## CdHgBe2S4 [P3m1]
PBEsol results
hole mass (harmonic mean over directions): 0.537 m_e

## Pb2ZrTiO6 [Pmm2], -1.5% biaxial strain in the (100) plane
PBE results
remark: doubtful
hole mass (harmonic mean over directions): 0.762 m_e

## TiSiC2 [P3m1]
WC results
remark: doubtful
hole mass (harmonic mean over directions): 1.875 m_e

## HgZn3S4 [P3m1], -1.5% isotropic strain within the (0001) plane
mBJ results
hole mass (harmonic mean over directions): 0.758 m_e